Computed values

## initially bare Si(100), with buckled dimers (p(2×2)), then modified (added HF: 3.4 per nm²), recoil ejection of SiF from the surface, kick along the outward normal to the group SiF as a whole, which has 3 Si-Si bonds to the surface and whose Si lies 1.51 Å below the highest atom, 1.18 nm² cell at 0 K, one trajectory after a recoil of 8.667 eV
r2SCAN molecular dynamics results
increase in potential energy at t = 100.3 fs: 6.65 eV
increase in potential energy at t = 127.3 fs: 6.84 eV
increase in potential energy at t = 158.8 fs: 6.84 eV